First-principles data

We ran r²SCAN on InAlF6 [R-3] and found that its specific heat at constant volume at 298 K is 0.619 J/(g K).
When β-Li2SnO3 is calculated with r²SCAN, the specific heat at constant volume at 298 K is 0.644 J/(g K).
We ran r2SCAN+U on K2Fe(SO4)F3 [Pbcn] and found that its specific heat at constant volume at 298 K is 0.728 J/(g K).
When monoclinic CaTa2O3(PO4)2 [C2/c] is calculated with r²SCAN, the specific heat at constant volume at 298 K is 0.424 J/(g K).
We ran r2SCAN+rVV10 on half-Heusler ThRhSb and found that its specific heat at constant volume at 298 K is 0.159 J/(g K).
We ran r²SCAN on triclinic Li2Mg2Si4O11 [P-1] and found that its specific heat at constant volume at 298 K is 0.879 J/(g K).
We ran r²SCAN on monoclinic LiHoW2O8 [P2/c] and found that its specific heat at constant volume at 298 K is 0.332 J/(g K).
We ran r²SCAN on CaMgSiO4 olivine and found that its specific heat at constant volume at 298 K is 0.774 J/(g K).
When triclinic MnC10O2N8H8 [P-1] is calculated with r2SCAN+rVV10, the specific heat at constant volume at 298 K is 1.04 J/(g K).
We ran r²SCAN on monoclinic Ba2MgGa2P4 [C2/m] and found that its specific heat at constant volume at 298 K is 0.370 J/(g K).
We ran r²SCAN on monoclinic AlV3O9 [C2/c] and found that its specific heat at constant volume at 298 K is 0.701 J/(g K).
We ran r²SCAN on K6Si2O7 [P21/c] and found that its specific heat at constant volume at 298 K is 0.732 J/(g K).
We ran r²SCAN on cubic InAl3P4 [P-43m] and found that its specific heat at constant volume at 298 K is 0.526 J/(g K).
When monoclinic CuAl2Cl8 [P2_1/c] is calculated with r2SCAN+rVV10, the specific heat at constant volume at 298 K is 0.610 J/(g K).
We ran r²SCAN on BaPt(AsO4)2 [P-3] and found that its specific heat at constant volume at 298 K is 0.358 J/(g K).
When orthorhombic Zn2TaN3 [Cmc2_1] is calculated with r²SCAN, the specific heat at constant volume at 298 K is 0.320 J/(g K).